crystal	symmetry	case	theory	result
BAl₃Sb₄	#160	P = 1 GPa	r2SCAN	average volume per atom 26 Å^3/atom
InGa3BAs5	Cm	-	HISS+SOC	theoretical E_g 1.3 eV
Na₄SeS	#123	-	r2SCAN	density 2.317 g/cm^3; mean nearest-neighbour distance 2.849 Å; average nearest-neighbor distance around Se (CN = 8) 2.900 Å; average nearest-neighbor distance around S (CN = 8) 2.839 Å
Ag₂TeI₄	#87	-	LDA	electron effective mass 0.54 m_0